Si, interstitial Ta atom, charge +2, spin 3/2, about Td symmetry, nucleus: Si with 4 Si at 2.35 to 2.36 Å, 5.96 Å from the atom with the most spin, mean of 12 alike; PBEsol on HSE06 geometries (remark: sensitive to the k-mesh); net spin on the atom (in its Voronoi cell): 0.014 electrons